Simulation summary

DFT (LDA) run on tetragonal Hf0.5Zr0.5O2:Ge (P42/nmc, Ge at 6.25% of cations), Hf15Zr15Ge2O64 SQS supercell, one configuration, matched to the polar phase's (001) plane at 0% biaxial strain, own lowest-energy orientation (remark: not checked against measurements; the tetragonal cell is distorted, and is tetragonal only on average) finished: direction-averaged optical permittivity = 5.25
DFT-PBEsol run on tetragonal (P42/nmc) Hf0.5Zr0.5O2 with Si on 6.25% of the cation sites, clamped to the polar phase's (001) plane at -1% biaxial strain, in its own lowest orientation, one quasi-random Hf15Zr15Si2O64 cell (remark: not checked against measurements; the tetragonal cell is distorted, and is tetragonal only on average) finished: direction-averaged optical permittivity = 5.20
r2SCAN+rVV10 run on tetragonal (P42/nmc) Hf0.5Zr0.5O2 with Sr on 3.12% of the cation sites and compensating vacancies on 1.56% of the O sites, clamped to the polar phase's (111) plane at +2% biaxial strain, in its own lowest orientation, one quasi-random Zr16Hf15SrO63 cell (remark: not checked against measurements; the tetragonal cell is distorted, and is tetragonal only on average) finished: direction-averaged optical permittivity = 4.84
r2SCAN+rVV10 run on vacancy-compensated Be-doped Pca2₁ HfO2, Be on 9.38% of cation sites and vacancies on 4.69% of O sites, fully relaxed, single Hf29Be3O61 SQS (remark: not checked against measurements; the polar phase is strongly distorted; a more distorted form of the stress-free polar phase is lower) finished: direction-averaged optical permittivity = 4.51
DFT-r2SCAN run on Al+W co-substituted Hf0.5Zr0.5O2 with the tetragonal P42/nmc structure (cation-site fractions: 6.25% Al, 3.12% W), fully relaxed, single Zr15Hf14Al2WO64 SQS (remark: not checked against measurements; the tetragonal cell is distorted, and is tetragonal only on average; the cell is held, and may deform if free) finished: direction-averaged optical permittivity = 4.81
DFT-HSE06 run on monoclinic (P21/c) ZrO2 with Y on 3.12% of cation sites and F on 1.56% of anion sites, fully relaxed, single Zr31YO63F SQS (remark: not checked against measurements) finished: direction-averaged optical permittivity = 4.46
r2SCAN+rVV10 run on cation-codoped polar orthorhombic Hf0.5Zr0.5O2 containing La (12.5% of cation sites) and Ta (12.5% of cation sites), fully relaxed, single Hf12Zr12La4Ta4O64 SQS (remark: not checked against measurements; the polar phase is strongly distorted) finished: direction-averaged optical permittivity = 4.86
DFT-r2SCAN run on ZrO2:Sc,Nb (6.25 and 6.25 cat%, respectively) in the monoclinic P21/c phase, fully relaxed, single Zr28Sc2Nb2O64 SQS (remark: not checked against measurements) finished: direction-averaged optical permittivity = 4.93
DFT (LDA) run on polar orthorhombic (Pca21) Hf0.5Zr0.5O2 with Ta on 3.12% of the cation sites and N on 1.56% of the anion sites, stress-free, one quasi-random Zr16Hf15TaO63N cell (remark: not checked against measurements) finished: direction-averaged optical permittivity = 5.43
r2SCAN+rVV10 run on t-phase ZrO2 (P42/nmc) with 6.25% Gd (cation-site basis) and 1.56% compensating O vacancies (O-site basis), Zr30Gd2O63 SQS supercell, one configuration, matched to the polar phase's (001) plane at 0% biaxial strain, own lowest-energy orientation (remark: not checked against measurements) finished: direction-averaged optical permittivity = 5.02
DFT-PBEsol run on cation-codoped polar orthorhombic HfO2 containing Sc (6.25% of cation sites) and Ta (6.25% of cation sites), fully relaxed, single Hf28Sc2Ta2O64 SQS (remark: not checked against measurements) finished: direction-averaged optical permittivity = 5.21
DFT (LDA) run on tetragonal (P42/nmc) Hf0.5Zr0.5O2 with Ce on 18.8% of the cation sites, stress-free, one quasi-random Hf13Zr13Ce6O64 cell (remark: not checked against measurements; the tetragonal cell is distorted, and is tetragonal only on average) finished: direction-averaged optical permittivity = 5.89